Computed values

With OFR2, we obtain for a neutral tungsten antisite on the aluminum site (W_{Al}) in Nb2WAlC2 (P63mc) (48-atom host supercell) a density of states within about 0.4 eV of the Fermi level of 0.409 states/eV per atom.